| Formula | System | Method | Remark | log10 of the probability of reaction per impinging gas molecule at 300 °C, provided the layer does not block it |
|---|---|---|---|---|
| reaction Ru(C2H5)Cp(CO)2* → Ru(C2H5)Cp(CO)* + CO* on Ru(0001) precovered with 3.8 NH per nm² | supercell area of 1.59 nm² | harmonic transition-state theory on RPBE//rev-vdW-DF2 | may be too fast, as any rise to the separated fragments isn't counted | -12.0 |
| reaction Mo(N(CH3)2)4* → Mo(N(CH3)2)3* + N(CH3)2* on Mo(110) precovered with 11.4 H per nm² | supercell area of 1.75 nm² | harmonic transition-state theory on RPBE//rev-vdW-DF2 | may be too fast, as any rise to the separated fragments isn't counted | -19.3 |